When a Hf atom (bonded to 4 O, and to 3 O of the surface) of intact adsorbed Hf(OMe)4 on am-HfO₂ with a surface OH concentration of 6.7 per nm² (adsorbed at a surface density of 0.84 × 10¹⁴ per cm²) is calculated with r²SCAN on r²SCAN+rVV10 geometries (remark: one small patch, and a learned potential made the glass), the ground-state q_Bader(Hf) is 2.65 e, the atoms-in-molecules (AIM) charge on Hf with the core vacancy present and its charge counted is 2.77 e and the number of electrons gained by the adsorbate on core-hole formation from Bader analysis, which overestimates the charge transfer is 0.41.